Calculated properties

Within r2SCAN+rVV10, CaB2S4 in Cccm is found to have a mean electron mass of 0.57 m_e.
Within rSCAN, Al₂SiTe in I-42d, no. 122 (remark: doubtful) is found to have a mean electron mass of 0.34 m_e.
Within DFT-PBEsol, Al₄BP₅ in I-4m2, no. 119 is found to have a mean electron mass of 0.37 m_e.
Within DFT-r2SCAN, CsMgTlF4 in I4mm (remark: doubtful) is found to have a mean electron mass of 0.65 m_e.